Calculated properties

Compound; Symmetry; Theory; Remark; Result
NbCr7; C2/m; r2SCAN; -; "ρ_calc 7.796 g/cm^3; average nearest-neighbor distance ⟨d_NN⟩ 2.493 Å; average bond length from Nb to its 8 closest atoms 2.543 Å"
Pd3C; R-3c; r2SCAN; -; "ρ_calc 10.45 g/cm^3; average nearest-neighbor distance ⟨d_NN⟩ 2.061 Å; unit-cell edge length a 5.068 Å; unit-cell parameter c 14.20 Å; average bond length from Pd to its 2 closest atoms 2.061 Å"
Fe2Co5Pd5; C2/m; PBEsol; -; "ρ_calc 10.37 g/cm^3; average nearest-neighbor distance ⟨d_NN⟩ 2.523 Å; unit-cell edge length a 11.23 Å; b-axis lattice constant 3.611 Å; unit-cell parameter c 8.272 Å; conventional unit-cell parameter β 116.4 deg"
Rb2PbSnGeSe4; Cm; HSE06; -; "ρ_calc 5.142 g/cm^3; average nearest-neighbor distance ⟨d_NN⟩ 2.831 Å; unit-cell edge length a 17.71 Å; b-axis lattice constant 4.132 Å; unit-cell parameter c 8.822 Å; conventional unit-cell parameter β 117.7 deg"
RbCdInI4Br2; C2; r2SCAN; -; "ρ_calc 4.250 g/cm^3; average nearest-neighbor distance ⟨d_NN⟩ 2.901 Å; unit-cell edge length a 7.284 Å; b-axis lattice constant 13.14 Å; unit-cell parameter c 8.025 Å; conventional unit-cell parameter β 94.31 deg"
Mo7WN8; C2/m; r2SCAN; -; "ρ_calc 10.04 g/cm^3; average nearest-neighbor distance ⟨d_NN⟩ 2.154 Å; unit-cell edge length a 23.35 Å; b-axis lattice constant 2.846 Å; unit-cell parameter c 4.925 Å; conventional unit-cell parameter β 102.2 deg"
PbAl2SnO6; Amm2; PBEsol; -; "ρ_calc 7.008 g/cm^3; average nearest-neighbor distance ⟨d_NN⟩ 1.917 Å; unit-cell edge length a 3.439 Å; b-axis lattice constant 7.396 Å; average bond length from Al to its 5 closest atoms 1.860 Å"
Ir2BiAsS2; P21; HSE06; -; "ρ_calc 11.39 g/cm^3; average nearest-neighbor distance ⟨d_NN⟩ 2.404 Å; unit-cell edge length a 5.969 Å; b-axis lattice constant 5.970 Å; unit-cell parameter c 5.999 Å; conventional unit-cell parameter β 91.85 deg"
Mn3CrFe3Co4Si5; R3m; r2SCAN; doubtful; "ρ_calc 7.246 g/cm^3; average nearest-neighbor distance ⟨d_NN⟩ 2.360 Å; unit-cell edge length a 7.880 Å; unit-cell parameter c 9.721 Å; average bond length from Cr to its 14 closest atoms 2.605 Å; average bond length from Co to its 14 closest atoms 2.580 Å"
Zr2IClBr4; Amm2; r2SCAN+D3(BJ); -; "ρ_calc 4.288 g/cm^3; average nearest-neighbor distance ⟨d_NN⟩ 2.677 Å; unit-cell edge length a 6.264 Å; b-axis lattice constant 11.68 Å; unit-cell parameter c 7.032 Å; average bond length from I to its 2 closest atoms 2.862 Å"
Pt8Zn4SiGe3; Cm; r2SCAN; -; "ρ_calc 12.95 g/cm^3; average nearest-neighbor distance ⟨d_NN⟩ 2.495 Å; unit-cell edge length a 10.96 Å; b-axis lattice constant 7.509 Å; unit-cell parameter c 8.449 Å; conventional unit-cell parameter β 130.3 deg"
Ru2Co11NiZn2; I4/mmm; PBEsol; -; "ρ_calc 9.921 g/cm^3; average nearest-neighbor distance ⟨d_NN⟩ 2.473 Å; unit-cell edge length a 4.993 Å; unit-cell parameter c 13.96 Å; average bond length from Ni to its 12 closest atoms 2.483 Å; average bond length from Co to its 12 closest atoms 2.488 Å"